DFT results

r²SCAN with HSE06 band edges predicts that As at the P position in YP5 (space group P2_1/m, #11) (crystallographic site 2e at (0.28, 0.25, 0.89), synthesis conditions most favoring the defect) has a formation energy with Fermi level at valence band top (charge 0) of 0.10 eV.

r²SCAN with HSE06 band edges gives Cl on O's site in Ba10Bi7Sb3O30 (space group P-1) (site 2i at 0.37 0.57 0.12, in the growth that favours it most) (remark: further charges may be stable) a formation energy with Fermi level at valence band top (charge +1) of 2.15 eV and a formation energy with Fermi level at valence band top (charge -1) of 4.05 eV.

r²SCAN with HSE06 band edges gives the O self-interstitial in ilmenite LiNbO3 (growth conditions most conducive to defect formation) a formation energy with Fermi level at valence band top (charge +4) of -2.27 eV, a formation energy with Fermi level at valence band top (charge +3) of -1.59 eV, a formation energy with Fermi level at valence band top (charge +2) of -0.58 eV, a formation energy with Fermi level at valence band top (charge +1) of 0.68 eV, a formation energy with Fermi level at valence band top (charge 0) of 2.24 eV and a formation energy with Fermi level at valence band top (charge -1) of 5.86 eV.

r²SCAN with HSE06 band edges gives I on Se's site in RuSe2 (space group Pa-3) (in the growth that favours it most) a formation energy with Fermi level at valence band top (charge +1) of 0.82 eV and a formation energy with Fermi level at valence band top (charge 0) of 2.07 eV.

r²SCAN+rVV10 with HSE06 band edges predicts that a H interstitial in BaThBr6 (space group Pmma, #51) (growth conditions most conducive to defect formation) has a formation energy with Fermi level at valence band top (charge +1) of -0.34 eV, a formation energy with Fermi level at valence band top (charge 0) of 2.71 eV and a formation energy with Fermi level at valence band top (charge -1) of 4.20 eV.

r²SCAN with HSE06 band edges gives Mg at the Ga position in Ga2GeO5 (space group Cmcm, #63) (growth conditions most conducive to defect formation) (remark: further charges may be stable) a formation energy with Fermi level at valence band top (charge +1) of 2.25 eV, a formation energy with Fermi level at valence band top (charge 0) of 1.60 eV and a formation energy with Fermi level at valence band top (charge -1) of 2.98 eV.

r²SCAN with HSE06 band edges gives Mg at the Al position in ordered Ga1.75Al0.25O3 (space group P-1, #2) (growth conditions most conducive to defect formation) (remark: further charges may be stable) a formation energy with Fermi level at valence band top (charge 0) of 2.04 eV and a formation energy with Fermi level at valence band top (charge -1) of 3.29 eV.

r²SCAN+rVV10 with HSE06 band edges predicts that C at the P position in AgP15 (space group P-1, #2) (Wyckoff 2i, x = 0.12, y = 0.65, z = 0.64, growth conditions giving the defect its lowest formation energy) has a formation energy with Fermi level at valence band top (charge +1) of 2.73 eV, a formation energy with Fermi level at valence band top (charge 0) of 2.25 eV and a formation energy with Fermi level at valence band top (charge -1) of 2.86 eV.